Crystal; Space group; Method; Result
L12 YTl3; -; r2SCAN; "plasma frequency ω_p 6.51 eV; root-mean-square Fermi velocity 9.47 ×10⁵ m/s; λ × ρ_0 11.8 ×10⁻¹⁶ Ω m²"
Ba2RhIrIn4; Amm2, orthorhombic; r2SCAN; "plasma frequency ω_p 3.65 eV; root-mean-square Fermi velocity 5.50 ×10⁵ m/s; λ × ρ_0 21.7 ×10⁻¹⁶ Ω m²; ħω_p,min 2.73 eV; highest plasma frequency ω_p in any direction 4.25 eV; ρλ product along the best axis 16.5 ×10⁻¹⁶ Ω m²"
Y3MnAl3Si2; P-62m, hexagonal; r2SCAN; "plasma frequency ω_p 2.08 eV; root-mean-square Fermi velocity 2.82 ×10⁵ m/s; λ × ρ_0 33.5 ×10⁻¹⁶ Ω m²; ħω_p,min 1.96 eV; highest plasma frequency ω_p in any direction 2.30 eV; ρλ product along the best axis 28.1 ×10⁻¹⁶ Ω m²"
TiV2C; Cmcm; r2SCAN; "plasma frequency ω_p 3.29 eV; root-mean-square Fermi velocity 2.58 ×10⁵ m/s; λ × ρ_0 13.1 ×10⁻¹⁶ Ω m²; ħω_p,min 2.64 eV; highest plasma frequency ω_p in any direction 3.59 eV; ρλ product along the best axis 10.3 ×10⁻¹⁶ Ω m²"
Mg2Pd3Au4; C2/m, monoclinic; r2SCAN; "plasma frequency ω_p 5.69 eV; root-mean-square Fermi velocity 8.16 ×10⁵ m/s; λ × ρ_0 13.0 ×10⁻¹⁶ Ω m²; ħω_p,min 5.32 eV; highest plasma frequency ω_p in any direction 5.87 eV; ρλ product along the best axis 12.4 ×10⁻¹⁶ Ω m²"
TiZnAl; Imma, orthorhombic; r2SCAN; "plasma frequency ω_p 2.85 eV; root-mean-square Fermi velocity 3.25 ×10⁵ m/s; λ × ρ_0 21.2 ×10⁻¹⁶ Ω m²; ħω_p,min 2.73 eV; highest plasma frequency ω_p in any direction 2.95 eV; ρλ product along the best axis 18.4 ×10⁻¹⁶ Ω m²"
CrRh12Ir3; P4/mmm; r2SCAN; "plasma frequency ω_p 6.93 eV; root-mean-square Fermi velocity 4.82 ×10⁵ m/s; λ × ρ_0 5.34 ×10⁻¹⁶ Ω m²; ħω_p,min 5.95 eV; highest plasma frequency ω_p in any direction 7.37 eV; ρλ product along the best axis 4.73 ×10⁻¹⁶ Ω m²"
Mg3PdGa3; C2/m, monoclinic; r2SCAN; "plasma frequency ω_p 4.96 eV; root-mean-square Fermi velocity 8.28 ×10⁵ m/s; λ × ρ_0 18.2 ×10⁻¹⁶ Ω m²; ħω_p,min 3.59 eV; highest plasma frequency ω_p in any direction 6.50 eV; ρλ product along the best axis 12.0 ×10⁻¹⁶ Ω m²"
Ca2MnIr2; C2/c; r2SCAN; "plasma frequency ω_p 2.29 eV; root-mean-square Fermi velocity 2.36 ×10⁵ m/s; λ × ρ_0 27.3 ×10⁻¹⁶ Ω m²; ħω_p,min 0.85 eV; highest plasma frequency ω_p in any direction 2.94 eV; ρλ product along the best axis 18.4 ×10⁻¹⁶ Ω m²"
Ca2Cu3Ga4; Fmmm, orthorhombic; r2SCAN; "plasma frequency ω_p 5.22 eV; root-mean-square Fermi velocity 6.48 ×10⁵ m/s; λ × ρ_0 12.7 ×10⁻¹⁶ Ω m²; ħω_p,min 5.07 eV; highest plasma frequency ω_p in any direction 5.35 eV; ρλ product along the best axis 12.4 ×10⁻¹⁶ Ω m²"
Sc2MgRu; P4/mmm, tetragonal; r2SCAN; "plasma frequency ω_p 3.50 eV; root-mean-square Fermi velocity 4.92 ×10⁵ m/s; λ × ρ_0 20.4 ×10⁻¹⁶ Ω m²; ħω_p,min 2.89 eV; highest plasma frequency ω_p in any direction 4.49 eV; ρλ product along the best axis 13.0 ×10⁻¹⁶ Ω m²"
Sr3Rh3Zn; Cmcm; r2SCAN; "plasma frequency ω_p 2.43 eV; root-mean-square Fermi velocity 3.58 ×10⁵ m/s; λ × ρ_0 33.1 ×10⁻¹⁶ Ω m²; ħω_p,min 1.71 eV; highest plasma frequency ω_p in any direction 2.89 eV; ρλ product along the best axis 22.5 ×10⁻¹⁶ Ω m²"